Compound, Space group, Method, Permittivity at 633 nm (ε1), Permittivity at 633 nm (ε2)
Sr2Co2O5, Ima2, r2SCAN+U, 5.9, 1.5
LaRh2Ir, R-3m, r²SCAN, -8.6, 28
Zr6C5, C2/m, r²SCAN, 7.7, 15
MoFe2GaN, P4/mmm, r²SCAN, 5.1, 24
Mg4NiPd2, R-3m, r²SCAN, -9.9, 13
BaCaPd4Sn2, P-6m2, r²SCAN, -3.0, 6.0
YNi2B2, C2/c, r²SCAN, -0.37, 15
Sc2TaAg, P4/mmm, r²SCAN, -5.1, 19
Ni5SiB, P4/mmm, r²SCAN, -4.7, 25
Co2WGa, P4/mmm, r²SCAN, 2.7, 21
La6Sn3O2, I4/mmm, r²SCAN, 3.5, 12
Ni3Ge, I4/mmm, r²SCAN, -9.1, 17
Y2NiAl2, Immm, r²SCAN, -1.7, 16
La4Ag, I4/mmm, r²SCAN, -6.1, 21
ordered LaGa0.5Al3.5, P4mm, r²SCAN, -4.0, 25
Ag9In2Ga, P4/mmm, r²SCAN, -22, 7.3